Calculated properties

O vacancy with added N near the amorphous SiO$_2$/amorphous InGaZnO$_4$ interface, at a depth of 0.8 Å in amorphous InGaZnO$_4$ from interface 1 by HSE06 (remark: one site in one model; shallow levels aren't counted; the passivant doesn't stay bonded at the defect; includes a wider rearrangement of the stack; its depth differs with its charge) → lowest-formation-energy charge state with the Fermi level at the valence band edge of amorphous InGaZnO$_4$ 4 e, stable charge q with the Fermi energy at the amorphous InGaZnO$_4$ conduction-band edge -1 e